Q: What does r2SCAN molecular dynamics give for one impact of a neutral 25 eV Ar atom on Si(111) surface terminated by one H per top-layer Si, after replacement of 5.2 per nm² of the H by Cl (incidence along the surface normal, impact parameter 1.16 Å with respect to Cl at height 2.0 Å and 1.16 Å with respect to Si at depth 0.1 Å, surface temperature 0 K, depth counted downward from the top host atom) (remark: one trajectory, not a mean)?
A: The projectile–nearest-atom separation at 1.2 fs is 3.66 angstrom, the projectile–nearest-atom separation at 7.1 fs is 3.05 angstrom, the projectile–nearest-atom separation at 13 fs is 2.47 angstrom, the projectile–nearest-atom separation at 19 fs is 1.99 angstrom, the projectile–nearest-atom separation at 24.1 fs is 1.80 angstrom and the projectile–nearest-atom separation at 26.8 fs is 1.83 angstrom.